Calculated properties

1. Al8NiSc2 (space group P4/mmm, #123), (001) surface plane, ScAl-terminated, with 2 Al beneath: r²SCAN work function 3.6 eV
2. C4NTi5 (space group Immm, #71), (011) surface plane, Ti-terminated, with C, Ti, C, Ti, C, Ti and C beneath: r²SCAN work function 3.2 eV
3. Bi3In3Sr2 (space group Pmmm, #47), (010) surface plane, terminated by InBi (out of In3Bi), with Sr2Bi2 beneath: r²SCAN+rVV10 work function 4.1 eV
4. Nb4S2Se2Ta (space group C2/m, #12), (100) surface plane, S-terminated, with Nb beneath: r²SCAN work function 3.9 eV